DFT results

Compound, Method, Remark, Electron barrier from the lower sheet into the upper [eV]
2D heterostructure Mo0.5W0.5Te2/BiOI, r2SCAN+rVV10 with HSE06 band edges, "unreliable, as it has next to no gap", 1.224
2D heterostructure Bi2Te2S/SnS2, r2SCAN+rVV10 with HSE06 band edges, -, -0.170
2D heterostructure Bi2Te2Se/HfSeS, r2SCAN+rVV10 with HSE06 band edges, -, -0.407
2D heterostructure Sb2Te2Se/BiI3, r2SCAN+rVV10 with HSE06 band edges, -, 0.306
2D heterostructure Mo0.5W0.5Te2/BiTeI, r2SCAN+rVV10 with HSE06 band edges, "unreliable, as it has next to no gap", 1.661
2D heterostructure Bi2Te2S/MoSi2N4, r2SCAN+rVV10 with HSE06 band edges, -, -1.403
BiClTe on GaS, r2SCAN+rVV10 with HSE06 band edges, -, -1.015
BiTeCl on phosphorene, r2SCAN+rVV10 with HSE06 band edges, "unreliable, as it has next to no gap", -1.979